Simulation summary

ordered Mg₀.₂Zn₀.₈S (space group P3m1, #156) by r2SCAN, at 0 K, by one route → spontaneous polarisation 62.5 μC/cm²
InOF (space group Fddd, #70) by DFT-r2SCAN → calculated band gap 2.14 eV